{"compound": "CdHg2S3", "space_group": "P3m1, No. 156", "system": "(11-20)-oriented surface, 8.5-Å-thick slab", "method": "DFT (PBE)", "average nearest-neighbor distance ⟨dNN⟩ [angstrom]": 2.509, "vertical distance between the film's topmost and bottommost nuclei [angstrom]": 6.816, "min. internuclear distance [angstrom]": 2.498}
{"compound": "IrO2", "system": "slab cut parallel to the (001) plane, roughly 10 Å in thickness, outermost Ir sites occupied by Si", "method": "DFT (PBEsol)", "E_vac − EF [eV]": 6.7}
{"compound": "WZrSb2Cl2", "space_group": "P-6m2", "method": "rev-vdW-DF2", "lattice parameter along the a axis [angstrom]": 3.298, "length of lattice vector c [angstrom]": 14.49}
{"compound": "ordered InAs0.8Sb0.2", "space_group": "Cm, No. 8", "system": "point defect Pb_In (site 1 of 5), 10% Pb substitution", "method": "DFT (PBEsol)", "lattice parameter along the a axis [angstrom]": 14.59, "cell parameter along the b axis [angstrom]": 4.411, "length of lattice vector c [angstrom]": 10.76, "average bond length at the dopant site (4 nearest neighbors) [angstrom]": 2.787, "change in cell volume per atom [%]": 2.224}
{"compound": "WMoS2O2", "space_group": "Cmmm, No. 65", "method": "r2SCAN meta-GGA", "crystallographic density Dx [g/cc]": 7.232, "average nearest-neighbor distance ⟨dNN⟩ [angstrom]": 2.140, "lattice parameter along the a axis [angstrom]": 6.844, "cell parameter along the b axis [angstrom]": 8.372, "length of lattice vector c [angstrom]": 3.013, "average distance d_avg from O to the 3 nearest atoms [angstrom]": 2.043}
{"compound": "MgZn2O3", "space_group": "Cm, No. 8", "method": "DFT (PBE)", "E_form [eV/atom]": -1.9}
{"compound": "Mn2AlSb", "space_group": "P21", "system": "(001) surface, 14.8 Å film", "method": "revPBE", "magnetization M [μ_B/atom]": 1.3}
{"compound": "ordered Ge0.25Si0.75O2", "space_group": "P2/m, No. 10", "system": "point defect V_Si^{×} (site 1 of 2), 48-atom supercell, referenced to the pure elements", "method": "MACE-MPA-0 (machine-learned potential)", "defect formation energy [eV]": 13.2}